First-principles data

NiTa2Se6 [C2/m]; rVV10; DOS within ~0.2 eV of EF 0.198 states/eV per atom
BaN6 (barium diazide) [P2_1/m], (010) surface plane, thickness t = 4.3 Å; MS1; valence band maximum below the vacuum level 5.7 eV
BiSb3Te6 [C2]; DFT-PBEsol; DOS within ~0.4 eV of EF 0.583 states/eV per atom
ordered MoS0.5SeTe0.5 [P3m1], neutral V(Mo) (next to 3 S and 3 Se), cell size N_atoms = 24; r2SCAN+rVV10; largest local magnetic moment (spin contribution) 0.301 μ_B
AgInSn3 (001) [C2/m], thickness t = 5.8 Å; DFT (LDA) (remark: doubtful: it includes the strain energy of another functional's geometry); surface energy 0.4 J/m2
HfZr3N4 [P4/mmm], (110) surface, 11.4 Å film; DFT-HSE06 (remark: doubtful); DOS within ~0.2 eV of EF 0.257 states/eV per atom
Ga2AlSb3 [Cmc2_1], Sn(Sb) (next to 2 Al and 2 Ga), sublattice concentration 1/24; mBEEF; computed widest band gap in the vicinity of the Fermi level 0.622 eV; computed electronic gap between occupied and empty levels 0.000 eV
InGa2Al3P6 [P-4m2], neutral P(Al) (site 2 of 2), cell size N_atoms = 24; DFT (LDA); computed widest band gap in the vicinity of the Fermi level 0.316 eV; computed electronic gap between occupied and empty levels 0.000 eV